DFT results

GLLB-SC predicts that a sheet of ZrS2 has an average electron effective mass of 0.54 m_e. DFT-PBE gives Co substituting for Ru (8-fold site) in Hf3Ru2 in P-3 (1 in 12) an a-axis lattice constant of 6.951 Å, a unit-cell parameter c of 4.700 Å, an average distance from the dopant site to its 2 nearest neighbors of 2.256 Å and a relative variation of the volume per atom of -1.091 %. PW91 predicts that the (010) surface of TiZrSi2 in Pmn2_1, no. 31 (6.8 Å slab) has an electron work function of 2.78 eV. DFT-r2SCAN gives TiGeSi in F222 an a-axis lattice constant of 4.902 Å, a unit cell dimension b of 8.434 Å, a unit-cell parameter c of 8.641 Å, a density of 5.525 g/cm³, a mean nearest-neighbor separation of 2.578 Å and an average distance from Ti to its 10 nearest neighbors of 2.727 Å. DFT-r2SCAN gives AlGa4PAs4 in Imm2, no. 44 an average electron effective mass of 0.09 m_e. revPBE predicts that a neutral vacancy on the O sublattice (V_O) (site 4 of 6) in Zn2CdO3 in P3m1, no. 156 (36-atom simulation cell) has a theoretical largest gap near EF of 0.741 eV and a theoretical energy separation between the highest filled and lowest empty states of 0.741 eV. PBE+D3 predicts that a 2D slab of Sb2Se2Te in R-3m, no. 166 (1L) has a cleavage energy Ecl of 0.35 J m⁻². MACE-MPA-0 (machine-learned potential) gives Sn2Zr2Sr3BaO12 in I4mm, no. 107 a mean atomic volume of 14.5 Å^3/atom. DFT-PBEsol gives SnZn2GeO6 in R3, no. 146 a B0 of 158 GPa. DFT-PBE predicts that the (100) surface of anatase HfO2 (7.9 Å slab) has an IP of 6.68 eV. DFT-r2SCAN predicts that the (11-20) surface of SnSi4C3Ge2 in R3m, no. 160 (3.5 Å slab) (remark: doubtful: it includes the strain energy of another functional's geometry) has a surface energy σ of 0.66 J m⁻². DFT-PBEsol predicts that the (001) surface of WGeSi in Cmcm, no. 63 (4.6 Å slab) has an electron work function of 4.70 eV. DFT (LDA) gives ZnGeCS in I2_12_12_1, no. 24 a theoretical largest gap near EF of 0.485 eV and a theoretical energy separation between the highest filled and lowest empty states of 0.485 eV. optB88-vdW gives SnGeSeS3 in Pm, no. 6 a mean atomic volume of 22.8 Å^3/atom. PET-OMAD-S+D3(BJ) (machine-learned potential) predicts that Bi4SSeTe4 in C2/m, no. 12 has an arithmetic mean of the Voigt and Reuss shear moduli of 23.02 GPa, a Young's modulus (Voigt–Reuss–Hill average) of 58.87 GPa and a polycrystalline Poisson's ratio ν (Hill average) of 0.279. DFT-PBE gives a (110) film of CaLaCd2 (about 11 Å thick) an electronic DOS in a window of about ±0.2 eV centered on the Fermi energy of 0.763 states/eV per atom.